Task: estimate the transition-state theory on rev-vdW-DF2//r2SCAN+rVV10 result for the reaction O-H* + HfCl4 → O-HfCl3* + HCl at a full inhibitor layer of acetylacetone (enol) (bound by Hacac + OH* → C5H7O2* + H2O; 3.1 per nm²) on amorphous Ta2O5 with 4.7×10¹⁴ OH/cm² (1.27 nm² surface unit cell, gas-phase pressure of 10 Pa) (remark: not checked against measurements; one patch of a glass that a learned potential made; the slab has a lower form; with estimated vibrations).
Answer: log10 of the net rate per site in s⁻¹, ignoring competing reactions (150 °C) 4.1, log10 of the net rate per site in s⁻¹, ignoring competing reactions (250 °C) 4.1 and log10 of the net rate per site in s⁻¹, ignoring competing reactions (350 °C) 4.1

Q: What does transition-state theory on r2SCAN+rVV10 give for the reaction O-H* + HfCp2Me2 → O-Hf(C5H5)2Me* + CH4 (HfCp2Me2 = bis(cyclopentadienyl)dimethylhafnium) at a full inhibitor layer of (dimethylamino)trimethylsilane (bound by SiMe3(NMe2) + H* → SiC3H9* + C2H7N; 2.5 per nm²) on amorphous HfO2 with 6.7×10¹⁴ OH/cm² (1.19 nm² surface unit cell, gas-phase pressure of 10 Pa) (remark: not checked against measurements; one patch of a glass that a learned potential made; with estimated vibrations)?
A: The log10 of the net rate per site in s⁻¹, ignoring competing reactions (150 °C) is -19.6, the log10 of the net rate per site in s⁻¹, ignoring competing reactions (250 °C) is -16.4 and the log10 of the net rate per site in s⁻¹, ignoring competing reactions (350 °C) is -14.2.

Q: What does transition-state theory on optB88-vdW//r2SCAN+rVV10 give for the reaction O-[C3H9Si]* + MoCl5 → O-MoCl4* + [C3H9Si]Cl at a full inhibitor layer of (dimethylamino)trimethylsilane (bound by SiMe3(NMe2) + H* → SiC3H9* + C2H7N; 3.4 per nm²) on amorphous TiO2 with 4.1 OH per nm² (1.46 nm² cell, gas at 10 Pa) (remark: not checked against measurements; a surface atom is drawn up, over an unknown barrier; an unconfirmed saddle; one patch of a glass that a learned potential made; other bonds change too; with estimated vibrations)?
A: The log10 of the net rate per site in s⁻¹, ignoring competing reactions (250 °C) is -4.6, the log10 of the net rate per site in s⁻¹, ignoring competing reactions (400 °C) is -3.8 and the log10 of the net rate per site in s⁻¹, ignoring competing reactions (550 °C) is -3.3.

Task: estimate the transition-state theory on HSE06-D3(BJ)//r2SCAN+rVV10 result for the reaction PhPO3H2 → C6H6O3P* + H* (by O-H scission, opening one of the surface's Si-O bonds; PhPO3H2 = phenylphosphonic acid) on methylated amorphous SiO2 (a model of SiOCH), with 2.8 Si-CH3 and 1.4 OH per nm² (1.45 nm² cell, gas at 10 Pa) (remark: r2SCAN+rVV10 missed its lab check on sticking probabilities; a lower path may exist; one patch of a glass that a learned potential made; the product can fall back, so it assumes a further step that takes 1 s; the slab may have a lower form; with estimated vibrations).
Answer: log10 of the net rate per site in s⁻¹, ignoring competing reactions (150 °C) -9.8, log10 of the net rate per site in s⁻¹, ignoring competing reactions (250 °C) -8.9, log10 of the net rate per site in s⁻¹, ignoring competing reactions (350 °C) -9.9 and log10 of the net rate per site in s⁻¹, ignoring competing reactions (450 °C) -10.7

Task: estimate the transition-state theory on optB88-vdW//r2SCAN+rVV10 result for the reaction Si-H* + Ru(PhEt)(Et-chd) → Si-Ru(Et-chd)(PhEt·H)* (Ru(PhEt)(Et-chd) = (1-ethyl-1,4-cyclohexadiene)(ethylbenzene)ruthenium) on 2×1-reconstructed Si(100) with both atoms of each dimer terminated by one H apiece (1.18 nm² surface unit cell, gas-phase pressure of 10 Pa) (remark: r2SCAN+rVV10 missed its lab check on sticking probabilities; a higher saddle may lie on the way; a lower path may exist; crowded by its periodic images; the path runs on past a lower product; the product can fall back, so it assumes a further step that takes 1 s; with estimated vibrations).
Answer: log10 of the net rate per site in s⁻¹, ignoring competing reactions (150 °C) -17.7, log10 of the net rate per site in s⁻¹, ignoring competing reactions (250 °C) -17.6, log10 of the net rate per site in s⁻¹, ignoring competing reactions (350 °C) -17.5 and log10 of the net rate per site in s⁻¹, ignoring competing reactions (450 °C) -17.4

Task: estimate the transition-state theory on rev-vdW-DF2//r2SCAN+rVV10 result for the reaction C3H9Si* + H2O → C3H10OSi + H* at a full inhibitor layer of (dimethylamino)trimethylsilane (bound by SiMe3(NMe2) + H* → SiC3H9* + C2H7N; 3.0 per nm²) on hydroxylated monoclinic ZrO2(-111), with 4.5 bridging OH per nm² (1.33 nm² cell, gas at 10 Pa) (remark: r2SCAN+rVV10 missed its lab check on layers' densities and losses; a lower path may exist; with estimated vibrations).
Answer: log10 of the net rate per site in s⁻¹, ignoring competing reactions (150 °C) -6.4, log10 of the net rate per site in s⁻¹, ignoring competing reactions (250 °C) -5.2, log10 of the net rate per site in s⁻¹, ignoring competing reactions (350 °C) -4.4 and log10 of the net rate per site in s⁻¹, ignoring competing reactions (450 °C) -3.8

Q: What does transition-state theory on HSE06-D3(BJ)//r2SCAN+rVV10 give for the reaction C6H6N* + H* → aniline at a full inhibitor layer of aniline (bound by aniline + OH* → C6H6N* + H2O; 2.7 per nm²) on Mo native oxide, modeled as a-MoO3 with 4.1 OH/nm² (surface cell area 1.46 nm²) (remark: r2SCAN+rVV10 missed its lab check on layers' densities and losses; a structure isn't fully relaxed; from a constrained structure, not a true saddle; one patch of a glass that a learned potential made; the loss may only thin the layer; with estimated vibrations)?
A: The log10 of the net rate per site in s⁻¹, ignoring competing reactions (150 °C) is 2.5, the log10 of the net rate per site in s⁻¹, ignoring competing reactions (250 °C) is 4.6, the log10 of the net rate per site in s⁻¹, ignoring competing reactions (350 °C) is 6.0 and the log10 of the net rate per site in s⁻¹, ignoring competing reactions (450 °C) is 7.1.

Q: What does transition-state theory on ωB97M-V//r2SCAN+rVV10 give for the reaction EtI → I* + C2H5* (EtI = iodoethane) on amorphous Al2O3 with 7.2×10¹⁴ OH/cm² (1.11 nm² surface unit cell, gas-phase pressure of 10 Pa) (remark: r2SCAN+rVV10 missed its lab check on sticking probabilities; one patch of a glass that a learned potential made; other bonds change too; the product can fall back, so it assumes a further step that takes 1 s; the slab has a lower form; with estimated vibrations)?
A: The log10 of the net rate per site in s⁻¹, ignoring competing reactions (150 °C) is -10.6, the log10 of the net rate per site in s⁻¹, ignoring competing reactions (250 °C) is -9.9, the log10 of the net rate per site in s⁻¹, ignoring competing reactions (350 °C) is -10.5 and the log10 of the net rate per site in s⁻¹, ignoring competing reactions (450 °C) is -10.9.

Task: estimate the transition-state theory on r2SCAN+rVV10 result for the reaction HfCp(NMe2)3 → C11H22HfN3* + H* (by C-H scission; HfCp(NMe2)3 = (cyclopentadienyl)tris(dimethylamido)hafnium) at a full inhibitor layer of (dimethylamino)trimethylsilane (bound by SiMe3(NMe2) → SiC5H14N* + ½ H2; 2.0 per nm²), less one molecule per cell, on bare W(110) (1.48 nm² cell, gas at 10 Pa) (remark: not checked against measurements; an unconfirmed saddle; with estimated vibrations).
Answer: log10 of the net rate per site in s⁻¹, ignoring competing reactions (150 °C) 3.9, log10 of the net rate per site in s⁻¹, ignoring competing reactions (250 °C) 4.1 and log10 of the net rate per site in s⁻¹, ignoring competing reactions (350 °C) 4.0

Q: What does transition-state theory on r2SCAN+rVV10 give for the reaction SiH3(NiPr2) → SiH3* + NiPr2* (SiH3(NiPr2) = (diisopropylamino)silane) at a full inhibitor layer of butanethiol (bound by BuSH → C4H9S* + ½ H2; 5.9 per nm²) on Mo(110) (clean surface) (1.54 nm² surface unit cell, gas-phase pressure of 10 Pa) (remark: not checked against measurements; a structure isn't fully relaxed; from a constrained structure, not a true saddle; the final products' energy is unknown; the inhibitors move aside, over an unknown barrier; with estimated vibrations)?
A: The log10 of the net rate per site in s⁻¹, ignoring competing reactions (150 °C) is -68.2, the log10 of the net rate per site in s⁻¹, ignoring competing reactions (250 °C) is -55.5 and the log10 of the net rate per site in s⁻¹, ignoring competing reactions (350 °C) is -46.8.

Task: estimate the transition-state theory on rev-vdW-DF2//r2SCAN+rVV10 result for the reaction [C5H7O2]* + Ru(C6H6)(chd) → [C5H7O2]Ru(C6H6)* + chd (Ru(C6H6)(chd) = (benzene)(1,3-cyclohexadiene)ruthenium) at a full inhibitor layer of acetylacetone (enol) (bound by Hacac + NH2* → C5H7O2* + NH3; 3.4 per nm²), less one molecule per cell, on amorphous Si3N4 with 4.3 NH2 and 4.3 NH per nm² (1.16 nm² cell, gas at 10 Pa) (remark: not checked against measurements; from a constrained structure, not a true saddle; its edge-sharing tetrahedra may be unusually reactive; one patch of a glass that a learned potential made; the slab has a lower form; the true top may be higher; with estimated vibrations).
Answer: log10 of the net rate per site in s⁻¹, ignoring competing reactions (150 °C) -25.4, log10 of the net rate per site in s⁻¹, ignoring competing reactions (250 °C) -20.7 and log10 of the net rate per site in s⁻¹, ignoring competing reactions (350 °C) -17.5

Q: What does transition-state theory on optB88-vdW//r2SCAN+rVV10 give for the reaction MoCl5 → MoCl4* + Cl* at a full inhibitor layer of (dimethylamino)trimethylsilane (bound by SiMe3(NMe2) + H* → SiC3H9* + C2H7N; 2.7 per nm²) on amorphous WO3 with an OH density of 4.1 nm⁻², as a model of native W oxide (1.46 nm² surface unit cell, gas-phase pressure of 10 Pa) (remark: not checked against measurements; a higher saddle may lie on the way; a surface atom is drawn up, over an unknown barrier; an unconfirmed saddle; one patch of a glass that a learned potential made; the product can fall back, so it assumes a further step that takes 1 s; with estimated vibrations)?
A: The log10 of the net rate per site in s⁻¹, ignoring competing reactions (250 °C) is -10.3, the log10 of the net rate per site in s⁻¹, ignoring competing reactions (400 °C) is -11.0 and the log10 of the net rate per site in s⁻¹, ignoring competing reactions (550 °C) is -11.4.

Q: What does transition-state theory on r2SCAN+rVV10 give for the reaction HfCl4 → HfCl4* (between the inhibitors) at a full inhibitor layer of (dimethylamino)trimethylsilane (bound by SiMe3(NMe2) + H* → SiC3H9* + C2H7N; 3.4 per nm²), less one molecule per cell, on amorphous InGaZnO4 with 6.9×10¹⁴ OH/cm² (1.16 nm² surface unit cell, gas-phase pressure of 10 Pa) (remark: not checked against measurements; from a constrained structure, not a true saddle; one patch of a glass that a learned potential made; the slab has a lower form; the top may be a constrained point on the way into the layer; with estimated vibrations)?
A: The log10 of the net rate per site in s⁻¹, ignoring competing reactions (150 °C) is 1.0, the log10 of the net rate per site in s⁻¹, ignoring competing reactions (250 °C) is 0.6 and the log10 of the net rate per site in s⁻¹, ignoring competing reactions (350 °C) is 0.5.

Q: What does transition-state theory on rev-vdW-DF2//r2SCAN+rVV10 give for the reaction RuO4 → RuO4* (between the inhibitors) at a full inhibitor layer of butanoic acid (bound by nPrCOOH → C4H7O2* + ½ H2; 6.1 per nm²) on Cu(111) (clean surface) (1.48 nm² surface unit cell, gas-phase pressure of 10 Pa) (remark: not checked against measurements; from a constrained structure, not a true saddle; the adsorbed precursor is ionized, so this holds only at about one per cell; the inhibitors move aside, over an unknown barrier; the top may be a constrained point on the way into the layer; with estimated vibrations)?
A: The log10 of the net rate per site in s⁻¹, ignoring competing reactions (150 °C) is -16.4, the log10 of the net rate per site in s⁻¹, ignoring competing reactions (250 °C) is -13.1 and the log10 of the net rate per site in s⁻¹, ignoring competing reactions (350 °C) is -10.9.

Task: estimate the transition-state theory on r2SCAN+rVV10 result for the reaction [C2H6N]* + Ru(C6H6)(chd) → [C2H6N]Ru(C6H6)* + chd (Ru(C6H6)(chd) = (benzene)(1,3-cyclohexadiene)ruthenium) at a full inhibitor layer of bis(dimethylamino)dimethylsilane (bound by SiMe2(NMe2)2 → SiC4H12N* + C2H6N*; 1.1 per nm²) on pristine (100) surface of TiN (1.78 nm² surface unit cell, gas-phase pressure of 10 Pa) (remark: not checked against measurements; a spectator ligand has slipped on or left its metal; from a constrained structure, not a true saddle; its electronic state is in doubt; the true top may be higher; with estimated vibrations).
Answer: log10 of the net rate per site in s⁻¹, ignoring competing reactions (150 °C) -24.8, log10 of the net rate per site in s⁻¹, ignoring competing reactions (250 °C) -20.2 and log10 of the net rate per site in s⁻¹, ignoring competing reactions (350 °C) -17.1

Q: What does transition-state theory on optB88-vdW//r2SCAN+rVV10 give for the reaction [C6H6N]* + Ru(EtCp)2 → EtCp* + [C6H6N]Ru(EtCp) (Ru(EtCp)2 = bis(ethylcyclopentadienyl)ruthenium) at a full inhibitor layer of aniline (bound by aniline + OH* → C6H6N* + H2O; 4.2 per nm²), less one molecule per cell, on Cu2O(100) with 5.6 bridging OH/nm² (model of native copper oxide) (1.43 nm² surface unit cell, gas-phase pressure of 10 Pa) (remark: not checked against measurements; a surface atom is drawn up, over an unknown barrier; from a constrained structure, not a true saddle; the final products' energy is unknown; with estimated vibrations)?
A: The log10 of the net rate per site in s⁻¹, ignoring competing reactions (150 °C) is -47.3, the log10 of the net rate per site in s⁻¹, ignoring competing reactions (250 °C) is -38.7 and the log10 of the net rate per site in s⁻¹, ignoring competing reactions (350 °C) is -32.8.